Computed values

Calculations on SrPtAs2O8 [C2/m] with r2SCAN (remark: without LO-TO splitting) yield a highest zone-center phonon frequency of 926 cm⁻¹.
Calculations on monoclinic ZnCd₂Al₃Bi₃S₃ [Cm] with SevenNet-0 (machine-learned potential) yield a volume of 28.7 Å³ per atom.
Calculations on trigonal Cu₂Al₃ [P3̄m1] with r2SCAN yield a density of 4.753 g/cm³, a mean distance to the nearest neighbour of 2.457 Å, a lattice constant a of 4.100 Å, a lattice constant c of 4.992 Å and a mean distance from the Cu site to its 11 nearest neighbours of 2.609 Å. Measurements on it find a = 4.106, c = 5.094 Å (τ3).
Calculations on BaCaMo2N2 [P-4m2] with PET-MAD-S 1.6 (machine-learned potential) yield an elastic constant C44 of 45.86 GPa, a Poisson's ratio (Hill average) of 0.277, a longitudinal speed of sound in a polycrystal of 5.424 km/s, a transverse speed of sound in a polycrystal of 3.011 km/s and an elastic Debye temperature of 372.7 K.